* low-density amorphous InGaZnO₄ (5.53 g/cm³), In atom (bonded to 5 O; 2.45 Å from the defect) at an O vacancy holding two H (charge +2; as one H on metal and a hydroxyl; the missing O was bonded to 1 In, 1 Ga and 1 Zn; nearest metals Zn at 1.9 Å, In at 2.1 Å, Ga at 2.7 Å, Zn at 3.4 Å and Zn at 3.4 Å): HSE06 on r²SCAN geometries (remark: such values missed their lab check, which had only other elements; a learned potential made the glass) quadrupole coupling C_Q of ¹¹⁵In 198 MHz
* amorphous In-Ga-Zn oxide (In:Ga:Zn = 4:1:1), In atom (neighbours O at 2.12, 2.14, 2.15 and 2.15 Å; H at 1.81 Å; nearest metal In at 3.17 Å; 1.81 Å from the defect) at interstitial H (charge -1; as H on metal; nearest metals In at 1.8 Å, In at 2.0 Å, In at 2.4 Å, In at 3.2 Å and In at 3.6 Å): DFT-r2SCAN (remark: such values missed their lab check, which had only other elements; a learned potential made the glass; the structure isn't a minimum in HSE06; usually not the lowest form at this charge; includes a lasting rearrangement of the glass; the sign means little, as η is near 1) quadrupole coupling C_Q of ¹¹⁵In 262 MHz, field-gradient asymmetry η 0.97
* amorphous In-Ga-Zn oxide (In:Ga:Zn = 4:2:3), In atom (bonded to 6 O at 2.11 to 2.34 Å), defect-free, quenched sample 3: HSE06 on r²SCAN geometries (remark: such values missed their lab check, which had only other elements; a learned potential made the glass) quadrupole coupling C_Q of ¹¹⁵In -240 MHz
* amorphous In-Ga-Zn oxide (In:Ga:Zn = 10:1:1), In atom (bonded to 5 O at 2.03 to 2.23 Å), defect-free, quenched sample 4: DFT-r2SCAN (remark: such values missed their lab check, which had only other elements; a learned potential made the glass) quadrupole coupling C_Q of ¹¹⁵In 82 MHz, field-gradient asymmetry η 0.78
* a-InGaO (In:Ga = 1:1), In atom (bonded to 5 O; 3.10 Å from the defect) at an O vacancy holding one H (charge -1; as H on metal; the missing O was bonded to 1 In and 2 Ga; nearest metals Ga at 1.9 Å, Ga at 2.1 Å, In at 2.2 Å, In at 3.5 Å and Ga at 3.7 Å): LAK on r²SCAN geometries (remark: such values missed their lab check, which had only other elements; a learned potential made the glass; metals trap two of the electrons, and in HSE06 such forms are almost never as stable as charge +1) quadrupole coupling C_Q of ¹¹⁵In 312 MHz
* amorphous 2:2:1 indium-gallium-zinc oxide, In atom (bonded to 5 O at 2.02 to 2.27 Å) (the lower in coupling of 2 such), defect-free, quenched sample 4: r²SCAN with semicore states (remark: such values missed their lab check, which had only other elements; a learned potential made the glass) quadrupole coupling C_Q of ¹¹⁵In 157 MHz
* amorphous 3:1:2 indium-gallium-zinc oxide, In atom (bonded to 5 O; to 6 O without the defect; 2.35 Å from the defect) at an O vacancy (charge +2; the missing O was bonded to 3 In and 1 Zn; nearest metals In at 2.4 Å, In at 2.4 Å, In at 2.4 Å, Zn at 2.9 Å and In at 3.2 Å): LAK on r²SCAN geometries (remark: such values missed their lab check, which had only other elements; a learned potential made the glass) quadrupole coupling C_Q of ¹¹⁵In -247 MHz
* a-InGaO (In:Ga = 3:1), In atom (bonded to 6 O; 2.76 Å from the defect) at interstitial H (charge -1; as a hydroxyl; nearest metals In at 2.6 Å, In at 2.6 Å, In at 2.6 Å, In at 2.8 Å and In at 3.1 Å): DFT-r2SCAN (remark: such values missed their lab check, which had only other elements; a learned potential made the glass; it may ionize in a larger cell; metals trap two of the electrons, and in HSE06 such forms are almost never as stable as charge +1; includes a lasting rearrangement of the glass; the sign means little, as η is near 1) quadrupole coupling C_Q of ¹¹⁵In -129 MHz, field-gradient asymmetry η 0.98
* amorphous 5:1:3 indium-gallium-zinc oxide, In atom (bonded to 6 O at 2.10 to 2.31 Å), defect-free, quenched sample 3: DFT-r2SCAN (remark: such values missed their lab check, which had only other elements; a learned potential made the glass) quadrupole coupling C_Q of ¹¹⁵In -225 MHz, field-gradient asymmetry η 0.77
* amorphous In2O3, In atom (bonded to 5 O; 3.24 Å from the defect) at interstitial H (charge +1; as a hydroxyl; nearest metals In at 2.7 Å, In at 2.8 Å, In at 3.1 Å, In at 3.2 Å and In at 3.2 Å): DFT-r2SCAN (remark: such values missed their lab check, which had only other elements; a learned potential made the glass; includes a lasting rearrangement of the glass) quadrupole coupling C_Q of ¹¹⁵In -164 MHz, field-gradient asymmetry η 0.81
* a-InGaO (In:Ga = 1:2), In atom (bonded to 6 O; to 5 O without the defect; 3.14 Å from the defect) at interstitial H (charge +1; as a hydroxyl; nearest metals Ga at 2.5 Å, In at 2.6 Å, In at 2.6 Å, In at 2.9 Å and In at 2.9 Å): HSE06 on r²SCAN geometries (remark: such values missed their lab check, which had only other elements; a learned potential made the glass; includes a lasting rearrangement of the glass) quadrupole coupling C_Q of ¹¹⁵In 117 MHz
* amorphous In-Ga-Zn oxide (In:Ga:Zn = 2:1:1), In atom (bonded to 5 O; to 6 O without the defect; 2.20 Å from the defect) at an O vacancy (charge 0; the missing O was bonded to 2 In, 1 Ga and 1 Zn; nearest metals Ga at 1.7 Å, In at 2.0 Å, In at 2.2 Å, Zn at 2.2 Å and Zn at 3.1 Å): DFT-r2SCAN (remark: such values missed their lab check, which had only other elements; a learned potential made the glass; it may ionize in a larger cell) quadrupole coupling C_Q of ¹¹⁵In -139 MHz, field-gradient asymmetry η 0.62
* amorphous 5:1:6 indium-gallium-zinc oxide, In atom (with a share of the trapped electrons; neighbours O at 2.13, 2.17 and 2.25 Å; nearest metal Zn at 2.64 Å; 1.4 Å from the defect) at an O vacancy (charge 0; the missing O was bonded to 2 In and 2 Zn; nearest metals In at 1.4 Å, Zn at 2.2 Å, Zn at 2.6 Å, Zn at 2.6 Å and In at 2.7 Å): LAK on r²SCAN geometries (remark: such values missed their lab check, which had only other elements; a learned potential made the glass; the sign means little, as η is near 1) quadrupole coupling C_Q of ¹¹⁵In -251 MHz, field-gradient asymmetry η 0.99
* amorphous 1:1:2 indium-gallium-zinc oxide, In atom (bonded to 4 O at 2.03 to 2.15 Å), defect-free, quenched sample 4: HSE06 on r²SCAN geometries (remark: such values missed their lab check, which had only other elements; a learned potential made the glass) quadrupole coupling C_Q of ¹¹⁵In -263 MHz
* amorphous In-Zn oxide (In:Zn = 5:1), In atom (bonded to 5 O and 1 H; to 6 O without the defect; 2.31 Å from the defect) at an O vacancy holding one H (charge +1; as H on metal; the missing O was bonded to 3 In and 1 Zn; nearest metals In at 2.0 Å, Zn at 2.5 Å, In at 2.6 Å, In at 2.8 Å and In at 3.0 Å): HSE06 on r²SCAN geometries (remark: such values missed their lab check, which had only other elements; a learned potential made the glass; the sign means little, as η is near 1) quadrupole coupling C_Q of ¹¹⁵In 164 MHz
* amorphous 1:2:1 indium-gallium-zinc oxide, In atom (bonded to 6 O; 3.72 Å from the defect) at interstitial H (charge -1; as H on metal; nearest metals Zn at 1.7 Å, Ga at 1.9 Å, Ga at 2.5 Å, Ga at 2.8 Å and Zn at 3.1 Å): LAK on r²SCAN geometries (remark: such values missed their lab check, which had only other elements; a learned potential made the glass; usually not the lowest form at this charge; includes a lasting rearrangement of the glass) quadrupole coupling C_Q of ¹¹⁵In 293 MHz
* a-InGaO (In:Ga = 2:1), In atom (bonded to 7 O at 2.07 to 2.46 Å), defect-free, quenched sample 2: r²SCAN with semicore states (remark: such values missed their lab check, which had only other elements; a learned potential made the glass) quadrupole coupling C_Q of ¹¹⁵In -298 MHz